{"formula": "H2 adsorbed on Mo(321) precovered with 2.4 acac per nm²", "case": "1.67 nm² cell, acac: acetylacetonate", "xc": "r2SCAN+rVV10//rev-vdW-DF2", "remark": "the same calculation in rev-vdW-DF2 missed its lab check on clean surfaces; it may split as it lands; the clean surface's cell may differ in width", "adsorption energy difference from the bare surface (positive if weaker) [eV]": 0.10}
{"formula": "NH3/Rh(111) (methylcyclopentadienyl precoverage 1.9 nm⁻²)", "case": "lateral cell area: 1.57 nm²", "xc": "rev-vdW-DF2", "remark": "this method missed its lab check on clean surfaces; the clean surface's cell may differ in width", "adsorption energy difference from the bare surface (positive if weaker) [eV]": 0.26}
{"formula": "MoCl4 adsorbed on the Si-terminated Mo3Si(110) surface precovered with 8.9 Si atoms/nm²", "case": "lateral cell area: 1.35 nm²", "xc": "rev-vdW-DF2", "remark": "this method missed its lab check on clean surfaces; it may split as it lands", "adsorption energy difference from the bare surface (positive if weaker) [eV]": 0.99}
{"formula": "Ti(N(CH3)2)2Cl2 adsorbed on Si-terminated C54-TiSi2(111) precovered with 7.3 CH3 per nm²", "case": "lateral cell area: 1.36 nm²", "xc": "optB88-vdW//rev-vdW-DF2", "remark": "the same calculation in rev-vdW-DF2 missed its lab check on clean surfaces; the surface itself rearranges; the layer rearranges into a lower form than its reference; an adsorbed state may be short-lived; the layer has a lower arrangement that the search missed; may include a further rebuilding of the surface; it binds differently on the clean surface", "adsorption energy difference from the bare surface (positive if weaker) [eV]": 1.27}
{"formula": "Ru(Me-amd)2(CO)2 adsorbed on Ru(10-15) precovered with 10.6 B per nm²", "case": "1.69 nm² cell, Me-amd: N,N'-dimethylacetamidinate", "xc": "RPBE//rev-vdW-DF2", "remark": "the same calculation in rev-vdW-DF2 missed its lab check on clean surfaces; the surface itself rearranges; a bond is so stretched that an adsorbate may be little more than its pieces; an adsorbed state may be short-lived; the search may have missed a lower arrangement of the layer; the clean surface was searched harder than the layer; it binds differently on the clean surface", "adsorption energy difference from the bare surface (positive if weaker) [eV]": 1.12}
{"formula": "SiCl4 on Ni/Si-terminated NiSi(111) with 7.8 preadsorbed Ni atoms/nm²", "case": "lateral cell area: 1.16 nm²", "xc": "rev-vdW-DF2", "remark": "this method missed its lab check on clean surfaces; it binds differently on the clean surface", "adsorption energy difference from the bare surface (positive if weaker) [eV]": -0.46}
{"formula": "ScCp2Cl adsorbed on Al/Sc-terminated Al3Sc(111) precovered with 6.9 CH3 per nm²", "case": "lateral cell area: 2.03 nm²", "xc": "rev-vdW-DF2", "remark": "this method missed its lab check on clean surfaces; it binds differently on the clean surface", "adsorption energy difference from the bare surface (positive if weaker) [eV]": 0.62}
{"formula": "IrF6 on Ir(211) with 7.3 preadsorbed CO per nm²", "case": "lateral cell area: 1.09 nm²", "xc": "rev-vdW-DF2", "remark": "this method missed its lab check on clean surfaces; an adsorbed state may be short-lived; the layer has a lower arrangement that the search missed; it binds differently on the clean surface", "adsorption energy difference from the bare surface (positive if weaker) [eV]": 0.38}
{"formula": "Al(CH3CH(CH2)CH3)3 adsorbed on Al-terminated RuAl(100) precovered with 13.6 O per nm²", "case": "lateral cell area: 1.61 nm²", "xc": "RPBE//rev-vdW-DF2", "remark": "the same calculation in rev-vdW-DF2 missed its lab check on clean surfaces; the surface itself rearranges; the layer rearranges into a lower form than its reference; an adsorbed state may be short-lived; the search may have missed a lower arrangement of the layer; may include a further rebuilding of the surface; the clean surface was searched harder than the layer; it binds differently on the clean surface", "adsorption energy difference from the bare surface (positive if weaker) [eV]": 0.07}